Compound  Space group  Theory  Remark  Result
Bi1 La1 O6 Sr2  R$\bar{3}$  mTASK  doubtful  hole effective mass m$_{h}$* harmonically averaged over directions 1.028 m_0
CsBe4As3  P4/mmm  GGA-PBEsol  -  hole effective mass m$_{h}$* harmonically averaged over directions 0.245 m_0; Hill-averaged shear modulus G$_{H}$ 36.49 GPa; E$_{Hill}$ 87.88 GPa; elastic constant C$_{11}$ 132.8 GPa; elastic constant C$_{12}$ 7.41 GPa
MgZn3Te3Se  Amm2  HSE06  -  hole effective mass m$_{h}$* harmonically averaged over directions 0.331 m_0; Hill-averaged shear modulus G$_{H}$ 20.68 GPa; E$_{Hill}$ 54.01 GPa; highest Gamma-point phonon wavenumber of the calculated cell 295.6 cm^-1; Poisson's ratio (Hill) 0.306; longitudinal acoustic velocity (polycrystalline average) 3.867 km/s
ordered Ga$_{0.2}$Al$_{0.8}$As$_{0.8}$Sb$_{0.2}$  I$\bar{4}$m2  MS-PBEl  -  hole effective mass m$_{h}$* harmonically averaged over directions 0.229 m_0
Mg1 N6 Sr2 Zr3  C2/m  GGA-PBEsol  -  hole effective mass m$_{h}$* harmonically averaged over directions 0.417 m_0; Hill-averaged shear modulus G$_{H}$ 109.0 GPa; E$_{Hill}$ 268.3 GPa; highest Gamma-point phonon wavenumber of the calculated cell 605.4 cm^-1; Poisson's ratio (Hill) 0.231; longitudinal acoustic velocity (polycrystalline average) 7.393 km/s
As2 Ca1 Mg2 O8  P$\bar{3}$  r²SCAN+rVV10  doubtful  hole effective mass m$_{h}$* harmonically averaged over directions 7.909 m_0
MgZnCd2Te3Se  Cm  PBEsol+D3(BJ)  -  hole effective mass m$_{h}$* harmonically averaged over directions 0.215 m_0
Rb1 S4 Tl1 Y2  P$\bar{6}$m2  GGA-PBEsol  -  hole effective mass m$_{h}$* harmonically averaged over directions 0.855 m_0; Hill-averaged shear modulus G$_{H}$ 27.71 GPa; E$_{Hill}$ 69.87 GPa; elastic constant C$_{11}$ 86.47 GPa; elastic constant C$_{12}$ 30.16 GPa
Ca1 Na1 P1  F$\bar{4}$3m  HSE06  doubtful  hole effective mass m$_{h}$* harmonically averaged over directions 2.748 m_0
Al1 Ca2 O6 Ta1  Fm$\bar{3}$m  BLYP  -  hole effective mass m$_{h}$* harmonically averaged over directions 1.163 m_0
YHfTaO6  P42nm  GGA-PBEsol  -  hole effective mass m$_{h}$* harmonically averaged over directions 2.375 m_0; Hill-averaged shear modulus G$_{H}$ 88.94 GPa; E$_{Hill}$ 232.9 GPa; elastic constant C$_{11}$ 254.1 GPa; elastic constant C$_{12}$ 181.6 GPa
ZnGeTeO6  P312  HSE06  doubtful  hole effective mass m$_{h}$* harmonically averaged over directions 3.320 m_0
Al2 As1 B2 P3  P3m1  r²SCAN+rVV10  -  hole effective mass m$_{h}$* harmonically averaged over directions 0.359 m_0
Li2 Nb1 O6 Sb1  R$\bar{3}$  r²SCAN  -  hole effective mass m$_{h}$* harmonically averaged over directions 2.024 m_0
K2 Li2 S4 Th1  C2/m  r²SCAN+D4+SOC  doubtful  hole effective mass m$_{h}$* harmonically averaged over directions 4.456 m_0
Cs1 H6 Rb1 Si1  F$\bar{4}$3m  rSCAN  -  hole effective mass m$_{h}$* harmonically averaged over directions 1.831 m_0
Be2 Cd1 S2 Se1  Cmc2$_{1}$  MS-PBEl  -  hole effective mass m$_{h}$* harmonically averaged over directions 0.452 m_0
Li1 Rh1 S2  P$\bar{3}$m1  r²SCAN+D3(BJ)  -  hole effective mass m$_{h}$* harmonically averaged over directions 1.202 m_0
ordered GaTe$_{0.75}$Se$_{0.25}$  P3m1  r²SCAN+D3(BJ)  -  hole effective mass m$_{h}$* harmonically averaged over directions 0.262 m_0
Ag1 Lu1 O1 Se1  P4/nmm  rMS-RPBEl  doubtful  hole effective mass m$_{h}$* harmonically averaged over directions 0.405 m_0
Ge1 O6 Ti1 Zn2  R3  GGA-PBEsol  -  hole effective mass m$_{h}$* harmonically averaged over directions 2.717 m_0; Hill-averaged shear modulus G$_{H}$ 95.53 GPa; E$_{Hill}$ 248.3 GPa; highest Gamma-point phonon wavenumber of the calculated cell 744.3 cm^-1; ZnTiO$_{3}$–ZnGeO$_{3}$ mixing energy (R3c endmembers as reference) -5.723 meV atom⁻¹; Poisson's ratio (Hill) 0.299
Bi2 S1 Se1 Te1  P2/m  r²SCAN  -  hole effective mass m$_{h}$* harmonically averaged over directions 0.210 m_0
Cd1 Mg2 P2  P3m1  WC  -  hole effective mass m$_{h}$* harmonically averaged over directions 0.312 m_0
Ga2 S1 Se3 Zn1  P1  MS-B86bl  -  hole effective mass m$_{h}$* harmonically averaged over directions 0.386 m_0
ordered BaLaAgSe$_{0.5}$S$_{2.5}$  Cm  LDA  -  hole effective mass m$_{h}$* harmonically averaged over directions 0.543 m_0
Bi4P2S3  P-3m1  sX-LDA  doubtful  hole effective mass m$_{h}$* harmonically averaged over directions 0.814 m_0
Ag1 Ba2 Li1 P2  P$\bar{6}$m2  vdW-DF-cx  -  hole effective mass m$_{h}$* harmonically averaged over directions 0.160 m_0
As1 Ba1 Na1  F$\bar{4}$3m  MGGAC  doubtful  hole effective mass m$_{h}$* harmonically averaged over directions 1.312 m_0
Ba4 Bi1 Br1 S1 Te1  I$\bar{4}$m2  MS1  -  hole effective mass m$_{h}$* harmonically averaged over directions 0.403 m_0
Hf1 Pt1 S8 Zr2  C2/m  GGA-PBEsol  doubtful: the gap is so narrow that the bands may be inverted  hole effective mass m$_{h}$* harmonically averaged over directions 0.528 m_0
Ag1 Ga1 S1 Te1  I2$_{1}$2$_{1}$2$_{1}$  GGA-PBEsol  doubtful  hole effective mass m$_{h}$* harmonically averaged over directions 0.170 m_0
Ca1 O8 P2 Zr1  C2/m  rMS-RPBEl  doubtful  hole effective mass m$_{h}$* harmonically averaged over directions 5.264 m_0